Computed values

At the transition-state theory on optB88-vdW//r2SCAN+rVV10 level, the reaction [C6H5S]* + Ru(EtCp)2 → EtCp* + [C6H5S]Ru(EtCp) (Ru(EtCp)2 = bis(ethylcyclopentadienyl)ruthenium) at a full inhibitor layer of benzenethiol (bound by PhSH → C6H5S* + ½ H2; 2.8 per nm²), less one molecule per cell, on bare TiN(100) (1.78 nm² cell, gas at 10 Pa) (remark: not checked against measurements; a lower path may exist; from a constrained structure, not a true saddle; its electronic state is in doubt; with estimated vibrations) shows a Arrhenius activation energy of the reaction from the adsorbed state (250 °C) of 2.86 eV and a log10 of the rate constant of the reaction from the adsorbed state in s⁻¹ (250 °C) of -14.1. According to transition-state theory on r2SCAN+rVV10, the reaction Ru(EtCp)2 → C14H17Ru* + H* (by C-H scission; Ru(EtCp)2 = bis(ethylcyclopentadienyl)ruthenium) at a full inhibitor layer of pyrrole (bound by pyrrole → C4H4N* + ½ H2; 4.0 per nm²), less one molecule per cell, on clean (111) facet of Cu (in-plane cell area 1.48 nm², pressure of the gas 10 Pa) (remark: not checked against measurements; with estimated vibrations) has a Arrhenius activation energy of the reaction from the adsorbed state (250 °C) of 1.46 eV, a log10 of the prefactor of the reaction from the adsorbed state in s⁻¹ (250 °C) of 13.9, a log10 of the rate constant of the reaction from the adsorbed state in s⁻¹ (250 °C) of -0.2, a log10 of the reverse rate constant in s⁻¹ (250 °C) of 9.9 and a log10 of the reaction probability per collision (250 °C) of -8.8. At the transition-state theory on r2SCAN+rVV10 level, the reaction O-H* + RuCp2 → O-Ru(C5H5)* + CpH (RuCp2 = bis(cyclopentadienyl)ruthenium) at a full inhibitor layer of acetic acid (bound by AcOH + OH* → C2H3O2* + H2O; 3.4 per nm²) on amorphous SiO$_2$ with 4.1 OH per 100 Å² of surface (in-plane cell area 1.45 nm², pressure of the gas 10 Pa) (remark: not checked against measurements; an unconfirmed saddle; one patch of a glass that a learned potential made; the slab has a lower form; with estimated vibrations) shows a Arrhenius activation energy of the reaction from the adsorbed state (250 °C) of 3.17 eV, a log10 of the prefactor of the reaction from the adsorbed state in s⁻¹ (250 °C) of 11.6, a log10 of the rate constant of the reaction from the adsorbed state in s⁻¹ (250 °C) of -18.9, a log10 of the reverse rate constant in s⁻¹ (250 °C) of 5.6 and a log10 of the reaction probability per collision (250 °C) of -29.8. At the transition-state theory on rev-vdW-DF2//r2SCAN+rVV10 level, the reaction C5H13O3Si* + H2O → C5H14O3Si + OH* at a full inhibitor layer of trimethoxy(propyl)silane (bound by Si(nPr)(OMe)3 + H* → SiC5H13O2* + CH4O; 2.5 per nm²) on amorphous HfO2 with 6.7 OH per nm² (1.19 nm² cell, gas at 10 Pa) (remark: r2SCAN+rVV10 missed its lab check on layers' densities and losses; one patch of a glass that a learned potential made) shows a Arrhenius activation energy of the reaction from the adsorbed state (250 °C) of 0.70 eV, a log10 of the rate constant of the reaction from the adsorbed state in s⁻¹ (250 °C) of 5.1, a log10 of the reverse rate constant in s⁻¹ (250 °C) of 9.6 and a log10 of the reaction probability per collision (250 °C) of -6.7. At the transition-state theory on optB88-vdW//r2SCAN+rVV10 level, the reaction Ru(tmm)(CO)3 → Ru(tmm)(CO)2* + CO (Ru(tmm)(CO)3 = tricarbonyl(trimethylenemethane)ruthenium) at a full inhibitor layer of acetic acid (bound by AcOH + OH* → C2H3O2* + H2O; 4.1 per nm²) on amorphous MoO$_3$ with an OH density of 4.1 nm⁻², as a model of native Mo oxide (in-plane cell area 1.46 nm², pressure of the gas 10 Pa) (remark: not checked against measurements; a structure isn't fully relaxed; from a constrained structure, not a true saddle; one patch of a glass that a learned potential made; the reference layer relaxed to a lower form; with estimated vibrations) shows a Arrhenius activation energy of the reaction from the adsorbed state (250 °C) of 1.66 eV, a log10 of the rate constant of the reaction from the adsorbed state in s⁻¹ (250 °C) of -2.5 and a log10 of the reverse rate constant in s⁻¹ (250 °C) of 6.6. According to transition-state theory on optB88-vdW//r2SCAN+rVV10, the reaction [C6H5O]* + MoO2Cl2 → Cl* + [C6H5O]MoO2Cl at a full inhibitor layer of phenol (bound by phenol + OH* → C6H5O* + H2O; 3.6 per nm²) on amorphous Al$_2$O$_3$ with 7.2 OH per 100 Å² of surface (in-plane cell area 1.11 nm², pressure of the gas 10 Pa) (remark: not checked against measurements; from a constrained structure, not a true saddle; one patch of a glass that a learned potential made; the products lie above the transition state; the slab has a lower form; with estimated vibrations) has a Arrhenius activation energy of the reaction from the adsorbed state (400 °C) of 0.67 eV, a log10 of the rate constant of the reaction from the adsorbed state in s⁻¹ (400 °C) of 6.4 and a log10 of the reaction probability per collision (400 °C) of -6.0. According to transition-state theory on HSE06-D3(BJ)//r2SCAN+rVV10, the reaction Mo(CO)6 → Mo(CO)5* + CO at a full inhibitor layer of trichloro(propyl)silane (bound by Si(nPr)Cl3 + H* → SiC3H7Cl2* + HCl; 2.6 per nm²), less one molecule per cell, on NH$_2$/NH-terminated amorphous Si$_3$N$_4$ (4.3 NH$_2$/nm², 4.3 NH/nm²) (in-plane cell area 1.16 nm², pressure of the gas 10 Pa) (remark: not checked against measurements; its edge-sharing tetrahedra may be unusually reactive; one patch of a glass that a learned potential made; the slab has a lower form; with estimated vibrations) has a Arrhenius activation energy of the reaction from the adsorbed state (250 °C) of 1.90 eV, a log10 of the rate constant of the reaction from the adsorbed state in s⁻¹ (250 °C) of -6.0, a log10 of the reverse rate constant in s⁻¹ (250 °C) of 5.7 and a log10 of the reaction probability per collision (250 °C) of -18.0. At the transition-state theory on rev-vdW-DF2//r2SCAN+rVV10 level, the reaction Hf(NEtMe)4 → C12H31HfN4* + H* (by C-H scission; Hf(NEtMe)4 = tetrakis(ethylmethylamido)hafnium) at a full inhibitor layer of 3-hexyne (bound by hexyne → C6H9* + ½ H2; 3.2 per nm²), less one molecule per cell, on clean (0001) facet of Ru (in-plane cell area 1.57 nm², pressure of the gas 10 Pa) (remark: not checked against measurements; an unconfirmed saddle; with estimated vibrations) shows a Arrhenius activation energy of the reaction from the adsorbed state (250 °C) of 0.80 eV, a log10 of the rate constant of the reaction from the adsorbed state in s⁻¹ (250 °C) of 2.0 and a log10 of the reaction probability per collision (250 °C) of -13.5.